compound	space group	system	theory	result
mercury gallium selenide	P-42m	-	DFT-PBEsol	lowest optical-branch frequency at the BZ center (negative for an imaginary mode) 43.29 cm⁻¹
Au3VSe4	P-43m	+0.75% biaxial strain in the (110) plane	DFT-PBEsol	lowest optical-branch frequency at the BZ center (negative for an imaginary mode) 32.21 cm⁻¹
Rb2K2Sr3CaP4	Fmm2	-	MACE-MPA-0+D3(BJ) (machine-learned potential)	lowest optical-branch frequency at the BZ center (negative for an imaginary mode) 42.44 cm⁻¹
Sr2Ir2GaSi	P4mm	-	PET-OMAD-S (machine-learned potential)	lowest optical-branch frequency at the BZ center (negative for an imaginary mode) 96.85 cm⁻¹
LaIr2Ga2	I4/mmm	-	MACE-MPA-0 (machine-learned potential)	lowest optical-branch frequency at the BZ center (negative for an imaginary mode) 67.91 cm⁻¹
RbFeO6Cl	P312	-	DFT-PBEsol	lowest optical-branch frequency at the BZ center (negative for an imaginary mode) 70.12 cm⁻¹
BaCdOPo	P63mc	-	PET-MAD-S 1.6 (machine-learned potential)	lowest optical-branch frequency at the BZ center (negative for an imaginary mode) 33.20 cm⁻¹
Ta3Tl	P4/mmm	at 4.5 GPa	HISS	lowest optical-branch frequency at the BZ center (negative for an imaginary mode) 119.2 cm⁻¹
Lu2AgSn	Fm-3m	-	rev-vdW-DF2	lowest optical-branch frequency at the BZ center (negative for an imaginary mode) 72.14 cm⁻¹
L12 TaRh3	-	-3.6% uniaxial strain along [110], other dimensions held	DFT-HSE06	lowest optical-branch frequency at the BZ center (negative for an imaginary mode) 130.8 cm⁻¹
MnIrCoGe	F-43m	at 9 GPa	PET-OMat-S (machine-learned potential)	lowest optical-branch frequency at the BZ center (negative for an imaginary mode) 177.7 cm⁻¹
SrHfF6	Fm-3m	-	DFT-r2SCAN	lowest optical-branch frequency at the BZ center (negative for an imaginary mode) 20.75 cm⁻¹; direction-averaged optical dielectric constant 1.819; direction-averaged n(0) 1.349; extraordinary minus ordinary refractive index 0.000
Al4AsSbBi2	P2/m	at 2 GPa	DFT-HSE06	lowest optical-branch frequency at the BZ center (negative for an imaginary mode) -29.22 cm⁻¹
Mo4N3	I4/mmm	on the lattice of Nb4N3	DFT-r2SCAN	lowest optical-branch frequency at the BZ center (negative for an imaginary mode) -285.4 cm⁻¹
Nb2CdCl6	C2/m	-	HSE06+D3(BJ)	lowest optical-branch frequency at the BZ center (negative for an imaginary mode) 56.85 cm⁻¹
BaPd2Sn	R-3m	on the lattice of BaRh2Sn	DFT-PBEsol	lowest optical-branch frequency at the BZ center (negative for an imaginary mode) 57.73 cm⁻¹
CsRb2KH4	Cmmm	-	DFT-PBEsol	lowest optical-branch frequency at the BZ center (negative for an imaginary mode) 42.16 cm⁻¹
ZrIrAgAl	F-43m	-	DFT-r2SCAN	lowest optical-branch frequency at the BZ center (negative for an imaginary mode) 74.28 cm⁻¹
LuRuIn5	P4/mmm	-	DFT-HSE06	lowest optical-branch frequency at the BZ center (negative for an imaginary mode) 73.62 cm⁻¹
In2Al2AsBi3	P3m1	-	DFT-PBEsol	lowest optical-branch frequency at the BZ center (negative for an imaginary mode) 25.03 cm⁻¹
Ba2IrNiO6	Fm-3m	-	DFT-PBEsol	lowest optical-branch frequency at the BZ center (negative for an imaginary mode) 121.8 cm⁻¹
Ti2WSi2	P4/mbm	-	SevenNet-0 (machine-learned potential)	lowest optical-branch frequency at the BZ center (negative for an imaginary mode) 78.06 cm⁻¹
HfTeSe	C2/m	+1.5% biaxial strain in the (100) plane	optB88-vdW	lowest optical-branch frequency at the BZ center (negative for an imaginary mode) 47.50 cm⁻¹
GaAl4N2P3	I-4m2	+1.6% biaxial strain in the (001) plane	DFT-r2SCAN	lowest optical-branch frequency at the BZ center (negative for an imaginary mode) 100.3 cm⁻¹